DFT results

Q: What does ωB97M-V/C-PCM//B3LYP-D4 with no outer waters give for the aqueous complexation of [Ni(H₂O)₆]²⁺ by C₄H₁₃N₃ yielding [Ni(C₄H₁₃N₃)(H₂O)₃]²⁺ + 3 H₂O (ligand, in any protonation state: diethylenetriamine) (remark: the same calculation in ωB97M-V/SMD missed its lab check)?
A: The log10 K_assoc at T = 25 °C is 24.1.

Q: What does r2SCAN+rVV10 give for Pt(MeCp)Me3 adsorbed on bare Pt(111) (coverage 0.94 per nm², intact) (remark: this method missed its lab check; partly dissociated, with a bond stretched by over 18%)?
A: The adsorbate binding energy E_b (more negative = stronger binding) is -1.66 eV.

Task: estimate the r2SCAN+rVV10 result for sphalerite-structure Al₀.₆₇Sc₀.₃₃N:B (16.7 at.% of cations) (fully relaxed Al₂₄Sc₁₆B₈N₄₈ supercell, one special quasi-random structure) (remark: not checked against measurements).
Answer: a-axis lattice constant 4.457 Å

Q: What does RPBE give for Ta at the Σ9 symmetric tilt boundary with GB plane (221) and tilt axis [11̄0] in bcc Mo (solute concentration at the boundary of 1 atom/0.89 nm²) (remark: only its sign in r2SCAN was checked against measurements)?
A: The Rice-Wang ΔW_sep per solute, no solute migration to a better surface site after cleavage (< 0 embrittling) is 0.37 eV.